At the PBEsol + transition-state theory with r2SCAN vibrations level, an aluminum vacancy on the (311) face of fcc aluminum (ideal cut) (remark: the same calculation in r2SCAN missed its lab check on pure metals' adatoms) shows a log10 D of the defect itself, not weighted by its concentration, in cm²/s at 300 °C across [0-11] of -7.0, a lg(δD_s) for surface mass transport across [0-11] (δD_s in cm³/s, 100 °C) of -21.9, a lg(δD_s) for surface mass transport across [0-11] (δD_s in cm³/s, 300 °C) of -17.1 and a lg(δD_s) for surface mass transport across [0-11] (δD_s in cm³/s, 400 °C) of -15.7.
At the r2SCAN + transition-state theory with r2SCAN vibrations level, the Si vacancy on Si-terminated C49 ZrSi2(021) (ideal cut) (remark: this method missed its lab check on pure metals' adatoms; another, rearranged cut of this plane is lower; this ideal face wouldn't be stable in equilibrium) shows a lg D_defect (D in cm²/s, 300 °C, along [100]) of -10.2, a log10(δD_s / cm³ s⁻¹) at 100 °C along [100], stoichiometric crystal of -27.7, a log10(δD_s / cm³ s⁻¹) at 300 °C along [100], stoichiometric crystal of -21.5 and a log10(δD_s / cm³ s⁻¹) at 400 °C along [100], stoichiometric crystal of -19.8.
According to PBEsol + transition-state theory with r2SCAN vibrations, Al on Pd's site paired with one Pd vacancy in PdAl (P213) (remark: the same calculation in r2SCAN missed its lab check on diffusion in compounds) has a lg D of the migrating defect, D in cm² s⁻¹, 300 °C of -20.9.
According to r2SCAN + transition-state theory with r2SCAN vibrations, Ni on Al's site paired with one Al vacancy in NiAl3 (Pnma) (remark: this method missed its lab check on diffusion in compounds; its lowest form is Ni vacancy plus 2 × Ni on Al's site; a lower path may exist) has a base-10 logarithm of the b-axis defect diffusivity in cm²/s at 300 °C of -11.9.
According to RPBE + transition-state theory with r2SCAN vibrations, the Al vacancy on Al-terminated θ-CuAl2(110) (top atoms shifted to the lowest form found in the cut's own cell) (remark: the same calculation in r2SCAN missed its lab check on pure metals' adatoms; the path runs obliquely to this direction) has a log10 D of the defect itself, not weighted by its concentration, in cm²/s at 300 °C across [1-11] of -7.5, a log10 of the mass-transfer surface diffusivity δs·Ds in cm^3/s across [1-11] at 100 °C, stoichiometric composition of -23.0, a log10 of the mass-transfer surface diffusivity δs·Ds in cm^3/s across [1-11] at 300 °C, stoichiometric composition of -18.7 and a log10 of the mass-transfer surface diffusivity δs·Ds in cm^3/s across [1-11] at 400 °C, stoichiometric composition of -17.4.
According to RPBE + transition-state theory with r2SCAN vibrations, the Si vacancy on Si-terminated fluorite CoSi2(111) (ideal cut, lowest-energy termination) (remark: the same calculation in r2SCAN missed its lab check on pure metals' adatoms; the vibrations may not be converged with the k-points; the vibrations' electronic state is unsure; this ideal face wouldn't be stable in equilibrium) has a common logarithm of the diffusion coefficient of the individual defect in cm²/s at 300 °C of -10.2, a log10 [δ_sD_s (cm³/s)], 100 °C, stoichiometric compound of -37.9, a log10 [δ_sD_s (cm³/s)], 300 °C, stoichiometric compound of -28.3 and a log10 [δ_sD_s (cm³/s)], 400 °C, stoichiometric compound of -25.6.
According to r2SCAN + transition-state theory with r2SCAN vibrations, an aluminum vacancy defect in AlHf (Cmcm) (remark: this method missed its lab check on diffusion in compounds) has a log10 of the defect diffusion coefficient along the c axis in cm²/s at 300 °C of -11.5.
According to PBEsol + transition-state theory with r2SCAN vibrations, Si on Nb's site paired with one Nb vacancy in NbSi2 (P6222) (remark: the same calculation in r2SCAN missed its lab check on diffusion in compounds; a lower path may exist) has a log10 of the defect diffusion coefficient along the c axis in cm²/s at 300 °C of -37.8.